Task: estimate the HSE06 result for Fe on Ti's site in anatase TiO2 (I41/amd) (net spin 5 μB at charge -1 and 4 μB at charge -2) (remark: such barriers missed their lab check, and real ones can be far lower).
Answer: Eb,n (classical, CC diagram, q = -1 before capture) 0.14 eV

Q: What does HSE06 give for the (H_i–F_O) defect complex in ordered Hf0.5Zr0.5O2 (Pc, monoclinic) (on the O site with 1 Hf + 2 Zr neighbours at a mean 2.11 Å, net spin 1 μB at charge -1 and 0 μB at charge -2) (remark: one charge is never the lowest (negative U); one vibration describes it poorly; such barriers missed their lab check, and real ones can be far lower)?
A: The Eb,n (classical, CC diagram, q = -1 before capture) is 0.43 eV.

Q: What does HSE06 give for the (Hf_Si–Ge_Si) defect complex in β-N4Si3 (P6_3/m, hexagonal) (net spin 1 μB at charge -1 and 0 μB at charge -2, in a metastable form at charge -1) (remark: it has rearranged away from the named sites; one charge is never the lowest (negative U); one vibration describes it poorly; such barriers missed their lab check, and real ones can be far lower)?
A: The Eb,n (classical, CC diagram, q = -1 before capture) is 1.83 eV, the Marcus barrier for electron capture in charge state -1 is 0.37 eV, the classical hole capture barrier at charge -2 from the configuration coordinate diagram is 2.04 eV and the Marcus barrier for hole capture in charge state -2 is 0.41 eV.

Task: estimate the HISS result for a Cl_N center in wurtzite AlN (net spin 1 μB at charge +1 and 0 μB at charge 0, in a metastable form at charge 0) (remark: such barriers missed their lab check, and real ones can be far lower).
Answer: Eb,n (classical, CC diagram, q = +1 before capture) 0.03 eV and Marcus barrier for electron capture in charge state +1 0.03 eV

Q: What does HISS give for a Zn_Sn center in rutile O2Sn (P4_2/mnm, tetragonal) (net spin 2 μB at charge 0 and 1 μB at charge -1) (remark: the same atoms are lower as another defect; from an extrapolated curve; such barriers missed their lab check, and real ones can be far lower)?
A: The classical hole capture barrier at charge -1 from the configuration coordinate diagram is 0.02 eV.

Task: estimate the r2SCAN result for an Ag_i center in alpha-Al2O3 (R-3c, rhombohedral) (net spin 2 μB at charge +3 and 1 μB at charge +2) (remark: the same atoms are lower as another defect; such barriers missed their lab check, and real ones can be far lower).
Answer: classical hole capture barrier at charge +2 from the configuration coordinate diagram 0.08 eV and Marcus barrier for hole capture in charge state +2 0.08 eV

Task: estimate the HSE06 result for N on O's site in monoclinic ZrO2 (P21/c) (on the O site with 3 Zr neighbours at a mean 2.09 Å, net spin 0 μB at charge +3 and 1 μB at charge +2, in a metastable form at charge +2) (remark: one charge is never the lowest (negative U); the spin is unsure; a lower electronic state was found; the carrier changes its orbital on the way; one vibration describes it poorly; the host also self-traps holes; such barriers missed their lab check, and real ones can be far lower).
Answer: classical hole capture barrier at charge +2 from the configuration coordinate diagram 0.04 eV

Q: What does DD-r²SCAN give for a Ta_i center in wurtzite GaN (net spin 1 μB at charge +4 and 0 μB at charge +3, in a metastable form at charge +4) (remark: the same atoms are lower as another defect; an unsure charge correction; from an extrapolated curve; such barriers missed their lab check, and real ones can be far lower)?
A: The Eb,n (classical, CC diagram, q = +4 before capture) is 1.27 eV.

Q: What does DD-r²SCAN give for Hf on Y's site in cubic Y2O3 (Ia-3) (on the Y site with 6 O neighbours at a mean 2.28 Å, net spin 0 μB at charge +1 and 1 μB at charge 0, in a metastable form at charge +1) (remark: from an extrapolated curve; such barriers missed their lab check, and real ones can be far lower)?
A: The Eb,n (classical, CC diagram, q = +1 before capture) is 0.04 eV and the Marcus barrier for electron capture in charge state +1 is 0.04 eV.

Task: estimate the DD-r²SCAN result for Na on Ga's site in β-Ga2O3 (C2/m) (on the Ga site with 6 O neighbours at a mean 2.00 Å, net spin 1 μB at charge -1 and 0 μB at charge -2) (remark: the host also self-traps holes; from an extrapolated curve; such barriers missed their lab check, and real ones can be far lower).
Answer: classical hole capture barrier at charge -2 from the configuration coordinate diagram 0.25 eV

Task: estimate the HSE06 result for a P_Se center in zincblende SeZn (net spin 1 μB at charge 0 and 0 μB at charge -1) (remark: such barriers missed their lab check, and real ones can be far lower).
Answer: Eb,n (classical, CC diagram, q = 0 before capture) 1.08 eV

Q: What does r2SCAN give for the (Pt_Si–As_Si) defect complex in diamond cubic Si (net spin 1 μB at charge 0 and 2 μB at charge -1) (remark: the spin is unsure; one charge would lose its carrier to a band; from an extrapolated curve; such barriers missed their lab check, and real ones can be far lower)?
A: The classical hole capture barrier at charge -1 from the configuration coordinate diagram is 2.31 eV.

Q: What does HSE06 give for a Cr_La center in hexagonal La2O3 (P-3m1, trigonal) (net spin 4 μB at charge -1 and 5 μB at charge -2, in a metastable form at charge -1) (remark: one charge is never the lowest (negative U); the spin is unsure; such barriers missed their lab check, and real ones can be far lower)?
A: The Eb,n (classical, CC diagram, q = -1 before capture) is 0.00 eV and the Marcus barrier for electron capture in charge state -1 is 0.02 eV.

Task: estimate the r2SCAN result for W on Hf's site next to interstitial H in monoclinic HfO2 (P21/c) (net spin 2 μB at charge -1 and 1 μB at charge -2, in a metastable form at charge -2) (remark: one charge would lose its carrier to a band; from an extrapolated curve; such barriers missed their lab check, and real ones can be far lower).
Answer: Eb,n (classical, CC diagram, q = -1 before capture) 0.31 eV and Marcus barrier for electron capture in charge state -1 0.31 eV

Q: What does r2SCAN give for the complex formed by a hydrogen interstitial defect and vanadium replacing silicon in 4H-CSi (on the hexagonal site of Si, net spin 2 μB at charge 0 and 1 μB at charge -1, in a metastable form at charge 0) (remark: a lower electronic state was found; one vibration describes it poorly; such barriers missed their lab check, and real ones can be far lower)?
A: The Eb,n (classical, CC diagram, q = 0 before capture) is 0.15 eV.

Task: estimate the DD-r²SCAN result for the (Vac_In–F_O) defect complex in bixbyite In2O3 (on the In site with 6 O neighbours at a mean 2.19 Å, net spin 2 μB at charge +2 and 1 μB at charge +1) (remark: the same atoms are lower as another defect; such barriers missed their lab check, and real ones can be far lower).
Answer: Eb,n (classical, CC diagram, q = +2 before capture) 0.30 eV and Marcus barrier for electron capture in charge state +2 0.34 eV

Q: What does HISS give for the (F_i–Mg_Zn) defect complex in GaInO4Zn (P2/m, monoclinic) (with its cations ordered, net spin 2 μB at charge +1 and 1 μB at charge 0, in a metastable form at charge 0) (remark: the same atoms are lower as another defect; the spin is unsure; from an extrapolated curve; such barriers missed their lab check, and real ones can be far lower)?
A: The Eb,n (classical, CC diagram, q = +1 before capture) is 0.66 eV, the Marcus barrier for electron capture in charge state +1 is 0.53 eV, the classical hole capture barrier at charge 0 from the configuration coordinate diagram is 0.04 eV and the Marcus barrier for hole capture in charge state 0 is 0.04 eV.

Task: estimate the DD-r²SCAN result for the (P_Si–B_Si) defect complex in alpha-quartz O2Si (net spin 1 μB at charge -1 and 0 μB at charge -2, in a metastable form at charge -1) (remark: one charge is never the lowest (negative U); the pair isn't bound at some charges; one vibration describes it poorly; such barriers missed their lab check, and real ones can be far lower).
Answer: Eb,n (classical, CC diagram, q = -1 before capture) 0.01 eV, Marcus barrier for electron capture in charge state -1 0.01 eV and Marcus barrier for hole capture in charge state -2 1.66 eV

Task: estimate the r2SCAN result for a N_S center in zincblende SZn (F-43m, cubic) (net spin 0 μB at charge +1 and 1 μB at charge 0) (remark: it has rearranged away from the named sites; the carrier changes its orbital on the way; one vibration describes it poorly; one charge would lose its carrier to a band; from an extrapolated curve; such barriers missed their lab check, and real ones can be far lower).
Answer: Eb,n (classical, CC diagram, q = +1 before capture) 0.00 eV

Task: estimate the r2SCAN result for a N_O center in cubic O3Sc2 (Ia-3, cubic) (net spin 1 μB at charge +2 and 0 μB at charge +1) (remark: such barriers missed their lab check, and real ones can be far lower).
Answer: Eb,n (classical, CC diagram, q = +2 before capture) 1.20 eV, Marcus barrier for electron capture in charge state +2 0.94 eV, classical hole capture barrier at charge +1 from the configuration coordinate diagram 0.00 eV and Marcus barrier for hole capture in charge state +1 0.00 eV

Task: estimate the r2SCAN result for the (Vac_O–Cu_Zn) defect complex in wurtzite OZn (P6_3mc, hexagonal) (net spin 0 μB at charge +1 and 1 μB at charge 0) (remark: one charge is never the lowest (negative U); one vibration describes it poorly; such barriers missed their lab check, and real ones can be far lower).
Answer: Eb,n (classical, CC diagram, q = +1 before capture) 0.32 eV and classical hole capture barrier at charge 0 from the configuration coordinate diagram 0.01 eV

Q: What does DD-r²SCAN give for a Vac_La center in rhombohedral AlLaO3 (net spin 1 μB at charge -2 and 0 μB at charge -3) (remark: from an extrapolated curve; such barriers missed their lab check, and real ones can be far lower)?
A: The classical hole capture barrier at charge -3 from the configuration coordinate diagram is 0.01 eV and the Marcus barrier for hole capture in charge state -3 is 0.00 eV.

Q: What does DD-r²SCAN give for an Al_Ti center in tetragonal O3SrTi (net spin 2 μB at charge +1 and 1 μB at charge 0) (remark: one charge is never the lowest (negative U); the carrier changes its orbital on the way; depends on the cell's size; may include a distortion of the host itself; from an extrapolated curve; such barriers missed their lab check, and real ones can be far lower)?
A: The Eb,n (classical, CC diagram, q = +1 before capture) is 0.88 eV, the Marcus barrier for electron capture in charge state +1 is 0.91 eV, the classical hole capture barrier at charge 0 from the configuration coordinate diagram is 0.06 eV and the Marcus barrier for hole capture in charge state 0 is 0.07 eV.

Task: estimate the DD-r²SCAN result for Os on Ga's site in zinc-blende GaAs (F-43m) (net spin 1 μB at charge 0 and 2 μB at charge -1) (remark: the spin is unsure; such barriers missed their lab check, and real ones can be far lower).
Answer: Eb,n (classical, CC diagram, q = 0 before capture) 0.00 eV, Marcus barrier for electron capture in charge state 0 0.00 eV and Marcus barrier for hole capture in charge state -1 2.03 eV